* wurtzite AlAs (P63mc), (10-10) surface, 10.4 Å film: DFT (PBEsol) mean NN distance 2.425 Å, film thickness t from the outermost nuclear positions 8.625 Å, minimum nearest-neighbour distance 2.363 Å
* Heusler SnFe2Ti (Fm-3m, cubic), (110)-oriented surface, t_film = 8.4 Å: DFT (PBEsol) mean NN distance 2.492 Å, film thickness t from the outermost nuclear positions 6.943 Å, minimum nearest-neighbour distance 2.442 Å
* IrPd2NiGe2 (P-4m2), (001) surface, 19.3 Å film: DFT (PBE) mean NN distance 2.485 Å, film thickness t from the outermost nuclear positions 17.16 Å, minimum nearest-neighbour distance 2.448 Å
* hafnium(III) nitride (HfN) (P6_3mc, hexagonal), (11-20)-oriented surface, t_film = 3.5 Å: DFT (PBEsol) mean NN distance 2.102 Å, film thickness t from the outermost nuclear positions 1.001 Å, minimum nearest-neighbour distance 2.102 Å
* B2 CoFe (Pm-3m), (110) surface, 12.1 Å film: DFT (PBE) mean NN distance 2.429 Å, film thickness t from the outermost nuclear positions 10.10 Å, minimum nearest-neighbour distance 2.363 Å
* magnesium orthostannate (Mg2SnO4) (Pbam, orthorhombic), (100)-oriented surface, t_film = 13.0 Å: DFT (PBE) mean NN distance 2.016 Å, film thickness t from the outermost nuclear positions 12.54 Å, minimum nearest-neighbour distance 1.953 Å
* rutile vanadium(IV) oxide (P4_2/mnm, tetragonal), (001)-oriented surface, t_film = 5.7 Å: DFT (PBE) mean NN distance 1.783 Å, film thickness t from the outermost nuclear positions 4.491 Å, minimum nearest-neighbour distance 1.749 Å
* alpha-platinic oxide (P-3m1, trigonal), ultrathin sheet, 4 layers thick: r2SCAN+D3(BJ) mean NN distance 2.034 Å, thickness d from the bottommost to the topmost atom 14.22 Å, mean spacing of neighbouring layers 4.114 Å
* GaAl4As5 (Imm2), (100) surface, 4.1 Å film: DFT (PBE) mean NN distance 2.416 Å, film thickness t from the outermost nuclear positions 2.511 Å, minimum nearest-neighbour distance 2.413 Å
* AuCu3-type Pd3La, (111)-oriented surface, t_film = 4.8 Å: DFT (PBEsol) mean NN distance 2.801 Å, film thickness t from the outermost nuclear positions 2.871 Å, minimum nearest-neighbour distance 2.747 Å
* ZrHfSi2 (P2_1/c, monoclinic), (001)-oriented surface, t_film = 12.2 Å: DFT (PBEsol) mean NN distance 2.544 Å, film thickness t from the outermost nuclear positions 11.03 Å, minimum nearest-neighbour distance 2.404 Å
* HfOs (Pm-3m), (110) surface, 11.4 Å film: DFT (PBEsol) mean NN distance 2.734 Å, film thickness t from the outermost nuclear positions 9.165 Å, minimum nearest-neighbour distance 2.656 Å
* LuNi2B2C (I4/mmm), (100) surface, 3.4 Å film: DFT (PBEsol) mean NN distance 1.794 Å, film thickness t from the outermost nuclear positions 2.040 Å, minimum nearest-neighbour distance 1.478 Å
* Bi2PdPtY2 (R3m, rhombohedral), (11-20)-oriented surface, t_film = 9.4 Å: DFT (PBEsol) mean NN distance 2.781 Å, film thickness t from the outermost nuclear positions 7.431 Å, minimum nearest-neighbour distance 2.680 Å
* Ni2Mo2W (C2/m, monoclinic), (100)-oriented surface, t_film = 7.9 Å: DFT (PBE) mean NN distance 2.559 Å, film thickness t from the outermost nuclear positions 6.576 Å, minimum nearest-neighbour distance 2.547 Å
* L12 Pt3Ti, (111)-oriented surface, t_film = 13.5 Å: DFT (r2SCAN) mean NN distance 2.659 Å, film thickness t from the outermost nuclear positions 11.35 Å, minimum nearest-neighbour distance 2.578 Å
* TiHfCN (R-3m), (11-20) surface, 7.8 Å film: DFT (PBEsol) mean NN distance 2.092 Å, film thickness t from the outermost nuclear positions 6.319 Å, minimum nearest-neighbour distance 1.970 Å
* alpha-gallia, (0001)-oriented surface, t_film = 13.4 Å: DFT (PBEsol) mean NN distance 1.896 Å, film thickness t from the outermost nuclear positions 11.37 Å, minimum nearest-neighbour distance 1.782 Å
* BeNaAs (P6_3/mmc, hexagonal), (11-20)-oriented surface, t_film = 3.8 Å: DFT (r2SCAN) mean NN distance 2.318 Å, film thickness t from the outermost nuclear positions 2.584 Å, minimum nearest-neighbour distance 2.069 Å
* GaVC2 (P63mc), (11-20) surface, 8.2 Å film: DFT (PBEsol) mean NN distance 1.880 Å, film thickness t from the outermost nuclear positions 6.571 Å, minimum nearest-neighbour distance 1.767 Å
* rocksalt muriate of potash, (110)-oriented surface, t_film = 15.8 Å: DFT (PBE) mean NN distance 3.126 Å, film thickness t from the outermost nuclear positions 13.46 Å, minimum nearest-neighbour distance 3.074 Å
* cassiterite (tin(IV) oxide), (001)-oriented surface, t_film = 4.8 Å: DFT (PBEsol) mean NN distance 1.973 Å, film thickness t from the outermost nuclear positions 3.405 Å, minimum nearest-neighbour distance 1.959 Å
* NiPdGe2 (Pmn2_1, orthorhombic), (100)-oriented surface, t_film = 3.5 Å: DFT (PBEsol) mean NN distance 2.439 Å, film thickness t from the outermost nuclear positions 2.685 Å, minimum nearest-neighbour distance 2.439 Å
* B2 CoAl (Pm-3m), (110) surface, 10.1 Å film: DFT (PBE) mean NN distance 2.439 Å, film thickness t from the outermost nuclear positions 8.276 Å, minimum nearest-neighbour distance 2.399 Å
* zinc silicon nitride (ZnSiN2) (R3m, rhombohedral), (11-20)-oriented surface, t_film = 4.6 Å: DFT (PBEsol) mean NN distance 1.742 Å, film thickness t from the outermost nuclear positions 3.604 Å, minimum nearest-neighbour distance 1.639 Å
* AgCo (P-6m2, hexagonal), (11-20)-oriented surface, t_film = 6.7 Å: DFT (PBEsol) mean NN distance 2.438 Å, film thickness t from the outermost nuclear positions 5.682 Å, minimum nearest-neighbour distance 2.196 Å
* NiTeSe (P3m1, trigonal), (11-20)-oriented surface, t_film = 5.6 Å: DFT (r2SCAN) mean NN distance 2.366 Å, film thickness t from the outermost nuclear positions 3.889 Å, minimum nearest-neighbour distance 2.312 Å
* NaGaTe2 (I4/mcm), (101) surface, 13.0 Å film: DFT (PBEsol) mean NN distance 2.761 Å, film thickness t from the outermost nuclear positions 11.63 Å, minimum nearest-neighbour distance 2.469 Å
* PtSeTe (P3m1, trigonal), (11-20)-oriented surface, t_film = 9.8 Å: DFT (PBEsol) mean NN distance 2.496 Å, film thickness t from the outermost nuclear positions 7.510 Å, minimum nearest-neighbour distance 2.428 Å
* Al2Ga3NP4 (R3m, rhombohedral), (11-20)-oriented surface, t_film = 3.7 Å: DFT (PBEsol) mean NN distance 2.152 Å, film thickness t from the outermost nuclear positions 2.568 Å, minimum nearest-neighbour distance 1.811 Å
* BaSnPCl (R3m), sheet, 4 layers: rev-vdW-DF2 mean NN distance 2.920 Å, thickness d from the bottommost to the topmost atom 28.82 Å, mean spacing of neighbouring layers 7.915 Å
* Co2GeSi (P21), (100) surface, 13.6 Å film: DFT (PBE) mean NN distance 2.341 Å, film thickness t from the outermost nuclear positions 12.34 Å, minimum nearest-neighbour distance 2.286 Å